DFT results

Crystal	Space group	System	Method	Remark	K0 [GPa]
rhombohedral TiAg2Al4	No. 166	-	MACE-MPA-0 (machine-learned potential)	-	86
tetragonal NaAlSiTe4	No. 82	-	SevenNet-l3i5 (machine-learned potential)	-	17
Ti2RuNiBi2	I-42d	on the lattice of Zr2RuNiBi2	HSE06	-	87
ScAsO3	R3m	-	r²SCAN	-	93
tetragonal Nb8Cu	No. 139	-	GGA-PBEsol	-	183
trigonal CaBeAsH	No. 156	at the lattice parameters of CaBePH	HSE06	-	89
tetragonal MgScSn6	No. 123	-	PET-OMat-S (machine-learned potential)	-	56
monoclinic YAg5	No. 12	at the lattice parameters of ScAg5	r²SCAN	-	121
tetragonal Nb3TaTi4	No. 123	-	r²SCAN	-	142
Sc6MgZnN2	R32	-	PET-OMat-S (machine-learned potential)	doubtful	94
hexagonal La6CuAgAl6Si4	No. 189	-	PET-MAD-S 1.6 (machine-learned potential)	-	66
monoclinic Ru4Cu2NiAl7	No. 12	-	PET-OMat-S (machine-learned potential)	-	168